the aqueous cleavage of the Ti-O bond of TiF3-OTi(OH)3 (a cluster model of TiO2) by HCl, 3 further explicit waters, etchant at 1 mol/L, its parts already together, a path on which the metal first binds the new group by r2SCAN-D4/SMD//B3LYP-D4 (remark: this method missed its lab check; a structure keeps a stray imaginary mode; includes the metal's uptake of water; the metal may hold too few waters; forms with a further bridge, which can be much lower, were left out) => relative Gibbs energy ΔG of INT2 (bond uncleaved, incoming non-water group bound to the metal, 25 °C, separated reactants as zero) -21.0 kJ mol⁻¹